Computed values

| crystal | space group | method | result |
|---|---|---|---|
| BiP3S2Y6 | C2/m | DFT-r2SCAN | elastic constant C46 -7.2 GPa |
| BS5Y6 | C2/m | DFT-r2SCAN | absorption cross section per unit volume of a small sphere in water from 400 to 700 nm 25 μm²/μm³; absorption cross section per unit volume of a small sphere in water from 700 to 1350 nm 19 μm²/μm³ |